First-principles data

AM05 predicts that tetragonal Sc₃Ni₂Zn (P4/mmm) ((100) plane strained biaxially by +2.4%) has a volume per atom of 16.6 A^3/atom. PBEsol predicts that NbZn6Sn (P4/mmm) has a volume per atom of 16.0 A^3/atom. r²SCAN gives tetragonal ordered Sr₀.₅Ca₀.₅O (P4/mmm) (3/3 SL) a volume per atom of 15.7 A^3/atom. PET-OMAD-S (machine-learned potential) predicts that BaBi (P-6m2) has a volume per atom of 43.8 A^3/atom. HSE06 predicts that tetragonal Al₂Se₂Te (I4₁md) has a volume per atom of 28.9 A^3/atom. rev-vdW-DF2 gives hexagonal BiTeCl (P6₃mc) a volume per atom of 33.0 A^3/atom. vdW-DF2 predicts that orthorhombic CsRbLi₄BiSb (Pmm2) (external pressure of 2 GPa) has a volume per atom of 29.9 A^3/atom. LDA gives tetragonal ordered Ta₀.₅Nb₀.₅Zn (P4/mmm) a volume per atom of 15.2 A^3/atom. MS-B86bl predicts that tetragonal AuCu₄ (I4/m) has a volume per atom of 12.6 A^3/atom. MACE-MPA-0 (machine-learned potential) gives rhombohedral MgHgZn₃S₅ (R3m) a volume per atom of 22.1 A^3/atom. r²SCAN gives tetragonal Rb₂CdF₂Cl₂ (I4/mmm) (external pressure of 3 GPa) a volume per atom of 21.9 A^3/atom. rMS-RPBEl gives VInO2 (R-3m) (remark: doubtful: the cells may be in different spin or electronic states, so their differences needn't come from the stated change) a volume per atom of 13.5 A^3/atom.